crystal	case	functional	remark	classical turning point at 1 eV [angstrom]	classical turning point at 3 eV [angstrom]	classical turning point at 10 eV [angstrom]	classical turning point at 30 eV [angstrom]	classical turning point at 100 eV [angstrom]	classical turning point at 300 eV [angstrom]
I–Ta pair (neutral atoms, isolated)	lowest-energy electronic solution found, head-on encounter, energy as ECM	scalar-relativistic ωB97M-V	not checked against measurements; lacks spin-orbit coupling, which matters here	2.060	1.974	1.799	1.570	1.273	1.003